First-principles data

Crystal	Symmetry	Theory	Magnetic moment [μB/atom]
BaCaNb4O8	P2/c	DFT-r2SCAN	0.00
Li4Mg2GaAl	P-4m2, No. 115	DFT-r2SCAN	0.00
TlPbTe2F2	P21/m, No. 11	r²SCAN+rVV10	0.00
LaBiO2Se	I4mm, No. 107	DFT-r2SCAN	0.00
Bi3TeI7	P3m1, No. 156	HSE06+D3	0.00
Sr2Au3Zn	Pmm2, No. 25	r²SCAN+rVV10	0.00
silver hexafluorogermanate	P-31m, No. 162	r²SCAN+D4	0.00
BaBiPoTe2	P4/nmm, No. 129	r²SCAN+rVV10	0.00
BiSiTe3	R-3	rev-vdW-DF2	0.00
NaBCl4	I41/a	r²SCAN+rVV10	0.00
Pd3Al	Cmcm	DFT-PBEsol	0.00
RbBaIrH6	P4/nmm, No. 129	DFT-r2SCAN	0.00